Computed values

low quartz (SiO2), point defect O_{i}, charge +1, spin 1/2, about C1 symmetry, nucleus: O with 2 Si at 1.58 to 1.64 Å, 3.59 Å from the atom with the most spin; HSE06; isotropic part of the ¹⁷O hyperfine tensor: -0.78 MHz; ¹⁷O dipolar hyperfine coupling T (A∥ = a_iso + 2T): -4.19 MHz; ¹⁷O NQCC: -5.28 MHz; asymmetry parameter η: 0.26; spin density integrated over the atom's Voronoi cell: 0.020 electrons; integrated p spin density inside the atomic PAW sphere: 0.018 electrons
ferroelectric orthorhombic HfO2, point defect Al_{Hf}, charge 0, spin 1/2, about C1 symmetry, nucleus: O with 1 Al at 1.97 Å and 2 Hf at 2.36 to 2.44 Å, with the most spin; PBEsol on HSE06 geometries (remark: a lower, rearranged state exists; the electron may be partly the host's own); isotropic part of the ¹⁷O hyperfine tensor: -27.2 MHz; ¹⁷O dipolar hyperfine coupling T (A∥ = a_iso + 2T): -91.4 MHz; ¹⁷O NQCC: -8.86 MHz; spin density integrated over the atom's Voronoi cell: 0.612 electrons
anatase (TiO2), point defect N_{O}, charge 0, spin 1/2, about C2v symmetry, nucleus: O with 3 Ti at 1.92 to 1.99 Å, 3.12 Å from the atom with the most spin, mean of 2 alike; DD-PBE0 on HSE06 geometries (remark: this charge is never the stable one); isotropic part of the ¹⁷O hyperfine tensor: -0.92 MHz; ¹⁷O dipolar hyperfine coupling T (A∥ = a_iso + 2T): -1.60 MHz; spin density integrated over the atom's Voronoi cell: 0.010 electrons
cubic Y2O3 in Ia-3, point defect O_{i}, charge -1, spin 1/2, about C1 symmetry, nucleus: O with 4 Y at 2.23 to 2.30 Å, 2.71 Å from the atom with the most spin; r2SCAN on HSE06 geometries (remark: this charge is never the stable one; in a test radical the isotropic part was over 25% off the all-electron value); isotropic part of the ¹⁷O hyperfine tensor: -12.2 MHz; ¹⁷O dipolar hyperfine coupling T (A∥ = a_iso + 2T): -9.29 MHz